DFT results

| crystal | symmetry | functional | theoretical density [g cm⁻³] | decomposition energy (negative if stable) [meV per atom] | cohesive energy per atom [eV/atom] | electronic DOS g(E_F) [per eV per atom] |
|---|---|---|---|---|---|---|
| BaTaWO6 | F-43m | r2SCAN meta-GGA | 8.03 | 83 | 6.76 | 0.18 |
| TiGeSb | P4/nmm | r2SCAN meta-GGA | 7.13 | -3 | 4.15 | 0.41 |